DFT results

gaseous VO2Cl, name: chlorodioxovanadium by ωB97M-V//ωB97X-D3(BJ) -> contribution of oxygen 2p atomic orbitals to the molecular orbital that loses an electron on vertical ionization 95 %, root-mean-square orbital radius r_rms of the electron removed by vertical ionization 1.6 Å
gaseous ReO2F3, name: trifluorodioxorhenium by ωB97M-V//ωB97X-D3(BJ) -> contribution of oxygen 2p atomic orbitals to the molecular orbital that loses an electron on vertical ionization 97 %, root-mean-square orbital radius r_rms of the electron removed by vertical ionization 1.6 Å
gaseous Ge(OEt)2, name: diethoxogermanium by ωB97M-V//ωB97X-D3(BJ) -> contribution of oxygen 2p atomic orbitals to the molecular orbital that loses an electron on vertical ionization 41 %, contribution of germanium 4s atomic orbitals to the molecular orbital that loses an electron on vertical ionization 24 %, contribution of germanium 4p atomic orbitals to the molecular orbital that loses an electron on vertical ionization 21 %, contribution of hydrogen 1s atomic orbitals to the molecular orbital that loses an electron on vertical ionization 6 %, contribution of carbon 2p atomic orbitals to the molecular orbital that loses an electron on vertical ionization 5 %, root-mean-square orbital radius r_rms of the electron removed by vertical ionization 1.8 Å
gaseous CHF2OCH3, name: difluoromethyl methyl ether by ωB97M-V//ωB97X-D3(BJ) -> contribution of oxygen 2p atomic orbitals to the molecular orbital that loses an electron on vertical ionization 66 %, contribution of hydrogen 1s atomic orbitals to the molecular orbital that loses an electron on vertical ionization 14 %, contribution of carbon 2p atomic orbitals to the molecular orbital that loses an electron on vertical ionization 10 %, contribution of fluorine 2p atomic orbitals to the molecular orbital that loses an electron on vertical ionization 9 %, root-mean-square orbital radius r_rms of the electron removed by vertical ionization 1.4 Å
gaseous PdO2, name: palladium dioxide by ωB97M-V//ωB97X-D3(BJ) (remark: a ground state's spin is unsure; spin-contaminated) -> contribution of oxygen 2p atomic orbitals to the molecular orbital that loses an electron on vertical ionization 86 %, contribution of palladium 4d atomic orbitals to the molecular orbital that loses an electron on vertical ionization 13 %, root-mean-square orbital radius r_rms of the electron removed by vertical ionization 1.2 Å
gaseous HfCl3(OMe), name: trichloro(methoxo)hafnium by ωB97M-V//ωB97X-D3(BJ) -> contribution of oxygen 2p atomic orbitals to the molecular orbital that loses an electron on vertical ionization 48 %, contribution of chlorine 3p atomic orbitals to the molecular orbital that loses an electron on vertical ionization 35 %, contribution of hydrogen 1s atomic orbitals to the molecular orbital that loses an electron on vertical ionization 10 %, contribution of carbon 2p atomic orbitals to the molecular orbital that loses an electron on vertical ionization 6 %, root-mean-square orbital radius r_rms of the electron removed by vertical ionization 2.2 Å
gaseous BOF, name: fluorooxoboron by ωB97M-V//ωB97X-D3(BJ) -> contribution of oxygen 2p atomic orbitals to the molecular orbital that loses an electron on vertical ionization 78 %, contribution of boron 2p atomic orbitals to the molecular orbital that loses an electron on vertical ionization 12 %, contribution of fluorine 2p atomic orbitals to the molecular orbital that loses an electron on vertical ionization 7 %, root-mean-square orbital radius r_rms of the electron removed by vertical ionization 1.1 Å
gaseous Cu(OH), name: hydroxocopper by ωB97M-V//ωB97X-D3(BJ) -> contribution of oxygen 2p atomic orbitals to the molecular orbital that loses an electron on vertical ionization 71 %, contribution of copper 3d atomic orbitals to the molecular orbital that loses an electron on vertical ionization 27 %, root-mean-square orbital radius r_rms of the electron removed by vertical ionization 1.2 Å
gaseous GaMe2(OiPr), name: isopropoxodimethylgallium by ωB97M-V//ωB97X-D3(BJ) -> contribution of oxygen 2p atomic orbitals to the molecular orbital that loses an electron on vertical ionization 69 %, contribution of carbon 2p atomic orbitals to the molecular orbital that loses an electron on vertical ionization 16 %, contribution of hydrogen 1s atomic orbitals to the molecular orbital that loses an electron on vertical ionization 7 %, contribution of gallium 4p atomic orbitals to the molecular orbital that loses an electron on vertical ionization 4 %, root-mean-square orbital radius r_rms of the electron removed by vertical ionization 1.4 Å
gaseous MoO2Cl(OiPr), name: chloro(isopropoxo)dioxomolybdenum by ωB97M-V//ωB97X-D3(BJ) -> contribution of oxygen 2p atomic orbitals to the molecular orbital that loses an electron on vertical ionization 68 %, contribution of carbon 2p atomic orbitals to the molecular orbital that loses an electron on vertical ionization 20 %, contribution of chlorine 3p atomic orbitals to the molecular orbital that loses an electron on vertical ionization 5 %, root-mean-square orbital radius r_rms of the electron removed by vertical ionization 1.9 Å
gaseous GeCl3(OEt), name: trichloro(ethoxy)germane by ωB97M-V//ωB97X-D3(BJ) -> contribution of oxygen 2p atomic orbitals to the molecular orbital that loses an electron on vertical ionization 66 %, contribution of hydrogen 1s atomic orbitals to the molecular orbital that loses an electron on vertical ionization 17 %, contribution of carbon 2p atomic orbitals to the molecular orbital that loses an electron on vertical ionization 9 %, contribution of chlorine 3p atomic orbitals to the molecular orbital that loses an electron on vertical ionization 6 %, root-mean-square orbital radius r_rms of the electron removed by vertical ionization 1.5 Å
gaseous SeO3, name: selenium trioxide by ωB97M-V//ωB97X-D3(BJ) -> contribution of oxygen 2p atomic orbitals to the molecular orbital that loses an electron on vertical ionization 99 %, root-mean-square orbital radius r_rms of the electron removed by vertical ionization 1.5 Å
gaseous ZnCl(OEt), name: chloro(ethoxo)zinc by ωB97M-V//ωB97X-D3(BJ) -> contribution of oxygen 2p atomic orbitals to the molecular orbital that loses an electron on vertical ionization 73 %, contribution of hydrogen 1s atomic orbitals to the molecular orbital that loses an electron on vertical ionization 15 %, contribution of carbon 2p atomic orbitals to the molecular orbital that loses an electron on vertical ionization 5 %, root-mean-square orbital radius r_rms of the electron removed by vertical ionization 1.4 Å
gaseous Ti(OiPr)4, name: tetraisopropoxotitanium (TTIP) by ωB97M-V//ωB97X-D3(BJ) -> contribution of oxygen 2p atomic orbitals to the molecular orbital that loses an electron on vertical ionization 76 %, contribution of carbon 2p atomic orbitals to the molecular orbital that loses an electron on vertical ionization 16 %, contribution of hydrogen 1s atomic orbitals to the molecular orbital that loses an electron on vertical ionization 5 %, root-mean-square orbital radius r_rms of the electron removed by vertical ionization 2.1 Å
gaseous BH2(OMe), name: methoxyborane by ωB97M-V//ωB97X-D3(BJ) -> contribution of oxygen 2p atomic orbitals to the molecular orbital that loses an electron on vertical ionization 39 %, contribution of hydrogen 1s atomic orbitals to the molecular orbital that loses an electron on vertical ionization 38 %, contribution of boron 2p atomic orbitals to the molecular orbital that loses an electron on vertical ionization 14 %, proportion of the orbital vacated on vertical ionisation lying outside the occupied shells of the free atoms 4 %, root-mean-square orbital radius r_rms of the electron removed by vertical ionization 1.6 Å
gaseous AsO2(OH), name: hydroxodioxoarsenic by ωB97M-V//ωB97X-D3(BJ) -> contribution of oxygen 2p atomic orbitals to the molecular orbital that loses an electron on vertical ionization 97 %, root-mean-square orbital radius r_rms of the electron removed by vertical ionization 1.3 Å
gaseous TiO(OH)2, name: dihydroxooxotitanium by ωB97M-V//ωB97X-D3(BJ) -> contribution of oxygen 2p atomic orbitals to the molecular orbital that loses an electron on vertical ionization 84 %, contribution of titanium 3d atomic orbitals to the molecular orbital that loses an electron on vertical ionization 13 %, root-mean-square orbital radius r_rms of the electron removed by vertical ionization 1.1 Å
gaseous GeCl3(OAc), name: (acetato)trichlorogermane by ωB97M-V//ωB97X-D3(BJ) -> contribution of oxygen 2p atomic orbitals to the molecular orbital that loses an electron on vertical ionization 81 %, contribution of carbon 2p atomic orbitals to the molecular orbital that loses an electron on vertical ionization 8 %, contribution of chlorine 3p atomic orbitals to the molecular orbital that loses an electron on vertical ionization 7 %, root-mean-square orbital radius r_rms of the electron removed by vertical ionization 1.6 Å
gaseous Ni(OMe)2, name: dimethoxonickel by ωB97M-V//ωB97X-D3(BJ) (remark: spin-contaminated) -> contribution of oxygen 2p atomic orbitals to the molecular orbital that loses an electron on vertical ionization 70 %, contribution of nickel 3d atomic orbitals to the molecular orbital that loses an electron on vertical ionization 15 %, contribution of hydrogen 1s atomic orbitals to the molecular orbital that loses an electron on vertical ionization 11 %, root-mean-square orbital radius r_rms of the electron removed by vertical ionization 1.5 Å
gaseous WF5(OEt), name: ethoxopentafluorotungsten by ωB97M-V//ωB97X-D3(BJ) -> contribution of oxygen 2p atomic orbitals to the molecular orbital that loses an electron on vertical ionization 50 %, contribution of carbon 2p atomic orbitals to the molecular orbital that loses an electron on vertical ionization 24 %, contribution of fluorine 2p atomic orbitals to the molecular orbital that loses an electron on vertical ionization 12 %, contribution of hydrogen 1s atomic orbitals to the molecular orbital that loses an electron on vertical ionization 8 %, contribution of tungsten 5d atomic orbitals to the molecular orbital that loses an electron on vertical ionization 4 %, root-mean-square orbital radius r_rms of the electron removed by vertical ionization 1.7 Å
gaseous FeO(OH)2, name: dihydroxooxoiron by ωB97M-V//ωB97X-D3(BJ) (remark: spin-contaminated) -> contribution of oxygen 2p atomic orbitals to the molecular orbital that loses an electron on vertical ionization 88 %, contribution of iron 3d atomic orbitals to the molecular orbital that loses an electron on vertical ionization 10 %, root-mean-square orbital radius r_rms of the electron removed by vertical ionization 1.2 Å
gaseous ScO(OH), name: hydroxooxoscandium by ωB97M-V//ωB97X-D3(BJ) -> contribution of oxygen 2p atomic orbitals to the molecular orbital that loses an electron on vertical ionization 84 %, contribution of scandium 3d atomic orbitals to the molecular orbital that loses an electron on vertical ionization 6 %, proportion of the orbital vacated on vertical ionisation lying outside the occupied shells of the free atoms 6 %, root-mean-square orbital radius r_rms of the electron removed by vertical ionization 1.2 Å
gaseous PO2H, name: hydridodioxophosphorus by ωB97M-V//ωB97X-D3(BJ) -> contribution of oxygen 2p atomic orbitals to the molecular orbital that loses an electron on vertical ionization 90 %, contribution of hydrogen 1s atomic orbitals to the molecular orbital that loses an electron on vertical ionization 6 %, root-mean-square orbital radius r_rms of the electron removed by vertical ionization 1.3 Å
gaseous TiF2(OH)2, name: difluorodihydroxotitanium by ωB97M-V//ωB97X-D3(BJ) -> contribution of oxygen 2p atomic orbitals to the molecular orbital that loses an electron on vertical ionization 85 %, contribution of fluorine 2p atomic orbitals to the molecular orbital that loses an electron on vertical ionization 9 %, contribution of titanium 3d atomic orbitals to the molecular orbital that loses an electron on vertical ionization 5 %, root-mean-square orbital radius r_rms of the electron removed by vertical ionization 1.2 Å
gaseous CF3COF, name: trifluoroacetyl fluoride by ωB97M-V//ωB97X-D3(BJ) -> contribution of oxygen 2p atomic orbitals to the molecular orbital that loses an electron on vertical ionization 68 %, contribution of fluorine 2p atomic orbitals to the molecular orbital that loses an electron on vertical ionization 19 %, contribution of carbon 2p atomic orbitals to the molecular orbital that loses an electron on vertical ionization 6 %, contribution of carbon 2s atomic orbitals to the molecular orbital that loses an electron on vertical ionization 4 %, root-mean-square orbital radius r_rms of the electron removed by vertical ionization 1.4 Å
gaseous Si(OMe)3(OtBu), name: (tert-butoxy)trimethoxysilane by ωB97M-V//ωB97X-D3(BJ) -> contribution of oxygen 2p atomic orbitals to the molecular orbital that loses an electron on vertical ionization 66 %, contribution of carbon 2p atomic orbitals to the molecular orbital that loses an electron on vertical ionization 24 %, contribution of hydrogen 1s atomic orbitals to the molecular orbital that loses an electron on vertical ionization 6 %, root-mean-square orbital radius r_rms of the electron removed by vertical ionization 1.9 Å
gaseous c-C2H4O, name: ethylene oxide by ωB97M-V//ωB97X-D3(BJ) -> contribution of oxygen 2p atomic orbitals to the molecular orbital that loses an electron on vertical ionization 80 %, contribution of hydrogen 1s atomic orbitals to the molecular orbital that loses an electron on vertical ionization 14 %, contribution of carbon 2p atomic orbitals to the molecular orbital that loses an electron on vertical ionization 4 %, root-mean-square orbital radius r_rms of the electron removed by vertical ionization 1.2 Å
gaseous SnCl3(OMe), name: trichloro(methoxo)tin by ωB97M-V//ωB97X-D3(BJ) -> contribution of oxygen 2p atomic orbitals to the molecular orbital that loses an electron on vertical ionization 75 %, contribution of hydrogen 1s atomic orbitals to the molecular orbital that loses an electron on vertical ionization 13 %, contribution of carbon 2p atomic orbitals to the molecular orbital that loses an electron on vertical ionization 6 %, contribution of chlorine 3p atomic orbitals to the molecular orbital that loses an electron on vertical ionization 4 %, root-mean-square orbital radius r_rms of the electron removed by vertical ionization 1.4 Å
gaseous CF3SO3H, name: trifluoromethanesulfonic acid by ωB97M-V//ωB97X-D3(BJ) -> contribution of oxygen 2p atomic orbitals to the molecular orbital that loses an electron on vertical ionization 66 %, contribution of fluorine 2p atomic orbitals to the molecular orbital that loses an electron on vertical ionization 15 %, contribution of carbon 2p atomic orbitals to the molecular orbital that loses an electron on vertical ionization 8 %, contribution of carbon 2s atomic orbitals to the molecular orbital that loses an electron on vertical ionization 5 %, proportion of the orbital vacated on vertical ionisation lying outside the occupied shells of the free atoms 5 %, root-mean-square orbital radius r_rms of the electron removed by vertical ionization 1.8 Å
gaseous MgCl(OiPr), name: chloro(isopropoxo)magnesium by ωB97M-V//ωB97X-D3(BJ) -> contribution of oxygen 2p atomic orbitals to the molecular orbital that loses an electron on vertical ionization 67 %, contribution of hydrogen 1s atomic orbitals to the molecular orbital that loses an electron on vertical ionization 16 %, contribution of carbon 2p atomic orbitals to the molecular orbital that loses an electron on vertical ionization 13 %, root-mean-square orbital radius r_rms of the electron removed by vertical ionization 1.4 Å
gaseous GeO(OH)2, name: dihydroxooxogermanium by ωB97M-V//ωB97X-D3(BJ) -> contribution of oxygen 2p atomic orbitals to the molecular orbital that loses an electron on vertical ionization 94 %, contribution of germanium 4p atomic orbitals to the molecular orbital that loses an electron on vertical ionization 4 %, root-mean-square orbital radius r_rms of the electron removed by vertical ionization 1.2 Å
gaseous HNO3, name: nitric acid by ωB97M-V//ωB97X-D3(BJ) -> contribution of oxygen 2p atomic orbitals to the molecular orbital that loses an electron on vertical ionization 99 %, root-mean-square orbital radius r_rms of the electron removed by vertical ionization 1.3 Å